{"formula": "the 180° domain wall on (11-20) in wurtzite CuI", "case": "the armchair inversion boundary, at -3% biaxial strain across the polar axis", "xc": "r2SCAN+rVV10", "Cu mean bond length (domain interior) [angstrom]": 2.562, "mean bond distance around Cu atoms at the domain wall [angstrom]": 2.590}